r2SCAN+rVV10 predicts that Fm-3m BaO(100) on Fm-3m Mg2Ge(111) has an ideal work of separation of 0.994 J m-2, a minimum distance across the interface d_min of 2.00 Å and an interfacial dipole shift of -2.24 eV.